Calculated properties

Within HSE06, substitutional C at the N site in an amorphous HfO2 stack between TiN(001) electrodes (outermost electrode layer at interface 1, site coordinated by 5 Ti, 8.6×10¹³ cm⁻²) (remark: one site in one model; not checked against measurements) is found to have a defect formation energy at the Fermi energy of the electrode relative to graphite and N2 molecules of 1.94 eV.